Calculated properties

Ce3 Hg1 O1(2 1 1) (Pm3̄m, No. 221); r²SCAN+rVV10; surface energy γ 1.20 J/m²